Calculated properties

rhombohedral NaYSe2 (R-3m) | r2SCAN+rVV10 | shear modulus G 29.7 GPa | Young's modulus 72.8 GPa | Poisson's ratio 0.23 | density ρ 4.45 g cm⁻³ | inverse volume compressibility 43.2 GPa | universal anisotropy 0.39
tetragonal Sr3Co2O4Cl2 (I4/mmm) | r2SCAN+U | shear modulus G 43.1 GPa | Young's modulus 108 GPa | Poisson's ratio 0.25 | density ρ 4.75 g cm⁻³ | inverse volume compressibility 64.3 GPa | universal anisotropy 1.3